r2SCAN+rVV10 predicts that a (100) slab in vacuum with 8 cation layers cleaved from bulk rock-salt GaN (space group Fm-3m) (2×2 lateral supercell (A = 36 Å²), top and bottom surfaces each carrying 2 H<sub>2</sub>O) (remark: not checked against measurements; only metastable; rough) has a ΔE(S→T) of 1.8 eV.